First-principles data

At the Boltzmann equation in r²SCAN+rVV10 level, BeZn₃S₄ (R3m, no. 160) shows a max-to-min anisotropy ratio of the phonon thermal conductivity at room temperature from r²SCAN BTE calculations of 1.18, a minimum principal component of κ_ph(300 K) from the BTE at the r²SCAN level of 18.02 W/(m·K), a mean relative phonon linewidth at room temperature (dispersion-corrected r2SCAN) of 1.0 % and an average κ_L at room temperature (BTE, r2SCAN) of 20.17 W/(m·K). At the r2SCAN level, ordered Cd₀.₇₅Zn₀.₂₅O (Cmmm, no. 65) shows a volume per atom of 12.3 Å³/atom. According to r²SCAN+rVV10, ordered ZnTe₀.₅S₀.₅ (I-42d, no. 122) (temperature: 300) has a LTC in the direction of easiest heat flow at room temperature from the phonon Boltzmann equation at the r2SCAN level of 13.92 W/(m·K), a directionally averaged lattice thermal conductivity κ_l at room temperature for a monoisotopic composition (Peierls–Boltzmann equation, r2SCAN) of 14.82 W/(m·K), a fractional four-phonon contribution to the inverse lifetime of heat-carrying phonons at room temperature from Boltzmann transport theory at the r2SCAN level of 20.0 %, a phonon mean-free-path at a normalised accumulated thermal conductivity of 0.5 at room temperature (Peierls–Boltzmann equation, r²SCAN) of 198.4 nm, an a-axis lattice thermal conductivity at room temperature (r2SCAN, phonon BTE) of 13.87 W/(m·K) and a κ_lat,b (300 K, BTE, r2SCAN) of 13.87 W/(m·K). According to r2SCAN, B₄C (tetraboron carbide) (Cm, no. 8) has a volume per atom of 7.2 Å³/atom. According to Boltzmann equation in r²SCAN+rVV10, CuSbS3 (P21/c) (temperature: 300) has an average κ_L at room temperature (BTE, r2SCAN) of 1.00 W/(m·K), a smallest principal value of the lattice thermal conductivity tensor at room temperature from r²SCAN with van der Waals interactions of 0.89 W/(m·K), a max-to-min anisotropy ratio of the phonon thermal conductivity at room temperature from r²SCAN BTE calculations of 1.27, a mean relative phonon linewidth at room temperature (dispersion-corrected r2SCAN) of 4.8 % and a Wigner coherence term as a fraction of the total lattice thermal conductivity at room temperature (r2SCAN, Boltzmann transport) of 15.79 %. At the anisotropic Eliashberg theory in r²SCAN level, Zr₂YN₃ (P-3m1, no. 164) (spin-orbit: if heavy) shows an anisotropic Eliashberg Tc with the r2SCAN functional (incl. SOC correction, if any) of 6.5 K. According to r2SCAN, V₃K₂O₈ fresnoite has a volume per atom of 15.9 Å³/atom. According to Boltzmann equation in r²SCAN+rVV10, AlS (aluminium monosulfide) (P6₃/mmc, no. 194) has a Wigner coherence term as a fraction of the total lattice thermal conductivity at room temperature (r2SCAN, Boltzmann transport) of 0.15 %, a max-to-min anisotropy ratio of the phonon thermal conductivity at room temperature from r²SCAN BTE calculations of 18.85, a minimum principal component of κ_ph(300 K) from the BTE at the r²SCAN level of 3.04 W/(m·K), a mean fractional phonon linewidth at room temperature from r²SCAN Boltzmann transport calculations of 0.58 % and an average κ_L at room temperature (BTE, r2SCAN) of 39.21 W/(m·K). At the r2SCAN level, the (0 4 1) face of Ga₃Mg₅K (Cmcm, no. 63) shows a γ_surf of 0.60 J/m2. At the r²SCAN, for one domain at 0 K level, PaV3O6 (R3) shows an unsigned longitudinal piezoelectric modulus d in the c direction of 2.9 pC/N. At the r²SCAN+rVV10 level, Cd₂Zr₃O (P4₁32, no. 213) shows a shear modulus of 73 GPa and an E-modulus of 184 GPa. According to r2SCAN, NbZr₃C₄ (R-3m, no. 166) has a formation energy per atom of -0.92 eV/atom. At the r2SCAN level, Cr₃BO₆ (Pnma, no. 62) (remark: without scattering by spins) shows an a-axis lattice thermal conductivity at room temperature (r2SCAN, phonon BTE) of 32.67 W/(m·K), a κ_lat,b (300 K, BTE, r2SCAN) of 33.48 W/(m·K), a κ_L,c(300 K) from DFT (r2SCAN) + phonon BTE of 35.94 W/(m·K), a directionally averaged lattice thermal conductivity κ_l at room temperature for a monoisotopic composition (Peierls–Boltzmann equation, r2SCAN) of 34.59 W/(m·K) and a LTC in the direction of easiest heat flow at room temperature from the phonon Boltzmann equation at the r2SCAN level of 35.94 W/(m·K). At the r2SCAN level, W₇Ta (P4/mmm, no. 123) shows a bulk modulus B of 305 GPa. At the r²SCAN+U level, the (1 0 0) face of sodalite-type C4A3 shows a γ_surf of 1.68 J/m2. At the r²SCAN+rVV10 level, CeS2Br2 (C2/m) shows a volume per atom of 29.9 Å³/atom. According to r2SCAN, BaAs (P-62m, no. 189) has a calculated bandgap energy of 0.61 eV. At the r2SCAN level, the (0 1 0) face of CuTi₃O (Cmcm, no. 63) shows a γ_surf of 2.03 J/m2. At the r²SCAN+rVV10 level, Pd₇Mn₃ (C2/m, no. 12) shows a middle principal plasma frequency normalised by the highest of 0.85, an integrated solar absorptance A_sol of an optically flat surface of 38 %, a T_vis (daylight, 10 nm thick film) of 19 %, a −ε_1/ε_2 at 633 nm of 0.00, a reflectivity R(λ = 633 nm) of 54 % and a polarization-dependent reflectance difference (633 nm) of 6 points. At the r2SCAN level, trirutile VTa₂O₆ shows a shear modulus of 95 GPa and an E-modulus of 247 GPa. According to r²SCAN+U, VMgO₃ (Cmcm, no. 63) (remark: without scattering by spins) has an a-axis lattice thermal conductivity κ_lat at room temperature (r2SCAN+U, phonon BTE) of 14.43 W/(m·K), a b-axis κ_L at room temperature from the phonon BTE with r2SCAN+U of 10.63 W/(m·K), a c-axis lattice thermal conductivity at room temperature from the Boltzmann transport equation with r2SCAN+U of 13.94 W/(m·K), a lattice thermal conductivity along the most conductive direction at room temperature (BTE, r2SCAN+U) of 14.43 W/(m·K) and a κ_l,avg (300 K, isotopically pure, BTE, r²SCAN+U) of 13.08 W/(m·K). According to PBEsol, Ca2YO3 (Immm) has a line resistivity at 8 nm linewidth and 300 K (square cross-section) of 34.3 uOhm cm. According to r2SCAN, the (331) surface of Ti2MnBe (Fm-3m) (no spin) has a workfunction of 3.97 eV. At the PBEsol level, La3Hg13 (Amm2) shows a formation energy per atom of -0.38 eV/atom. According to r²SCAN+rVV10, the (1 1 1) face of Ag₃RbTe₂ (C2/m, no. 12) has a γ_surf of 0.38 J/m2. According to HSE06, MoSmO₄Cl (C2/m, no. 12) (remark: 4f moments left out) has a net magnetization of 0.00 μB per atom. At the HSE06 level, Ba₃GeO₅ (I4/mcm, no. 140) shows a calculated E_g^dir of 4.55 eV and a calculated E_g (with SOC) of 4.53 eV. At the PBEsol level, BeHgTe₂ (I-42d, no. 122) (temperature: 300) shows a PBEsol phonon thermal conductivity in the c direction at room temperature from the Boltzmann transport equation of 2.03 W/(m·K). According to r2SCAN, orthorhombic magnesium tin nitride has an ε_inf of 5.51, a lowest optical phonon frequency at Γ of 112 cm-1, a maximum zone-center phonon frequency with LO-TO splitting of 720 cm-1 and an average polar-mode frequency ⟨ω⟩ of 501 cm-1. According to r²SCAN+DMFT at 600 K with no U on the anions, paramagnetic, from the conductivity under 0.5 eV, VAl₂O₅ (Cmcm, no. 63) (remark: as a metal, which may be false) has a plasma energy ħω_p from σ_1(ω) below 0.5 eV in dynamical mean-field theory of 0.49 eV. According to r2SCAN, In₂SrAs₂ (R-3m, no. 166) has a formation energy per atom of -0.80 eV/atom. According to anisotropic Eliashberg theory in PBEsol, with spin-orbit coupling, In₅Pd₆Ba₃ (Immm, no. 71) has an anisotropic Eliashberg T_c with SOC of 0.5 K.